Crystal & Case & Theory & Remark & Work function of the bare surface [eV] \\
\hline
bare Cu(100) & ordered monolayer of the phosphonic acid C8H19O3P (R-PO(OH)2 → RPO3* + H2, R = octyl), 5.26 molecules per nm², 2 per cell & optB88-vdW on rev-vdW-DF2 geometries & not checked against measurements; noisy by about 0.05 eV & 4.84 \\
pristine (110) facet of Mo & ordered monolayer of the thiol C11H24OS (R-SH → RS* + ½ H2, R = 11-hydroxyundecyl), 4.09 × 10¹⁴ molecules/cm², 2 per cell & optB88-vdW on rev-vdW-DF2 geometries & not checked against measurements; noisy by about 0.05 eV & 4.86 \\